First-principles data

r²SCAN predicts that the neutral V$_{Pt}$ defect (8-fold site) in CuMgPt$_2$Ti$_2$Zn$_2$ (P-4m2) (32-atom cell) has a density of states within about 0.4 eV of the Fermi level of 0.551 states/eV per atom. MS-B86bl predicts that the S$_{N}$ defect in Al$_2$As$_2$InN (Cm) (1 in 6) (remark: doubtful: it includes the strain energy of another functional's geometry) has a substitution energy of -0.73 eV. optB88-vdW predicts that IrRuY$_4$ (C2/c) has a density of states within about 0.4 eV of the Fermi level of 0.838 states/eV per atom. PBEsol+D3(BJ) gives the Sn$_{Ga}$ defect (site 5 of 5) in AlAsGa$_5$Sb$_5$ (Pm) (1 in 20) (remark: doubtful: it includes the strain energy of another functional's geometry) a substitution energy of 0.57 eV. optB88-vdW gives an ultrathin sheet of PtSe$_4$Ti (C2/m) (2 layers) a calculated smallest direct gap of 0.810 eV. HSE06 gives Hf substituting for Ca in CaRh2Ge2 (I4/mmm) (1 in 5) a density of states within about 0.4 eV of the Fermi level of 0.289 states/eV per atom. HSE06 predicts that a (100)-oriented NTiZr$_2$ surface (Immm) (8.2 Å film) (remark: doubtful: it includes the strain energy of another functional's geometry) has a surface energy of 2.44 J/m2. HSE03 predicts that a (11-20)-oriented AlAsGaSb surface (R3m) (6.3 Å film) has an electron affinity of 4.72 eV. r²SCAN gives a (10-10) film of Fe6Co5Ni (about 10 Å thick ({211} on the underlying cubic axes)) a density of states within about 0.2 eV of the Fermi level of 0.553 states/eV per atom, a spin polarisation near the Fermi level of -55.81 % and a largest spin moment on one atom of 3.278 μB. r2SCAN+SOC gives Ga substituting for Zn in Sr4Zn (Pm-3m) (1 in 8) a substitution energy of -0.51 eV. optB88-vdW gives In substituting for Lu in LiLuC2O6 (R-3) (1 in 4) (remark: doubtful: it includes the strain energy of another functional's geometry) a substitution energy of 5.68 eV. r²SCAN gives PPd$_2$SnSr (Fmm2) a lattice constant a of 6.304 Å, a lattice constant b of 6.314 Å, a lattice constant c of 10.37 Å, a density of 7.241 g/cm³, a mean distance to the nearest neighbour of 2.668 Å and a mean distance from P to its 5 nearest neighbours of 2.505 Å.